formula, space group, case, method, remark, result
CoNi5, Cmmm, -, PET-OMat-S (machine-learned potential), -, mean atomic volume 10.8 Å³/atom
Cu2PS4, I-42m, +1.2% biaxial strain in the (001) plane, MGGAC, -, calculated energy gap 0.00 eV
BaPbI, R-3m, +2% uniaxial strain along [11-20], r2SCAN+rVV10, -, mean atomic volume 43.6 Å³/atom
MgMnNi4Au2N2, I4/mmm, -2% biaxial strain in the (100) plane, DFT (r2SCAN), not the ground state, mean atomic volume 11.5 Å³/atom